Simulation summary

* MgZrAl (space group #189): DFT (LDA) (remark: doubtful: it includes the strain energy of another functional's geometry) E_form -0.22 eV atom⁻¹